{"compound": "reconstructed bare monoclinic HfO2(001) with 2.8 nm⁻² of O sites then each taken by 2 Br", "system": "recoil ejection of HfBr from the surface, HfBr given 15.04 eV along the outward surface normal as one unit, bound to the surface by 3 Hf-O and 1 Hf-Br bonds, Hf 2.47 Å beneath the top atom, 1.06 nm² cell, T = 0 K, one MD run", "method": "r2SCAN molecular dynamics", "remark": "may be off, as the trajectory didn't conserve energy well", "angle of its flight from the normal (as the HfBr2O comes clear) [degrees]": 34, "kinetic energy of its lateral motion (as the HfBr2O comes clear) [eV]": 0.56, "kinetic energy of its rotation and vibration (as the HfBr2O comes clear) [eV]": 0.96, "kinetic energy of the slab (as the HfBr2O comes clear) [eV]": 1.81, "largest displacement in the slab (as the HfBr2O comes clear) [Å]": 0.68}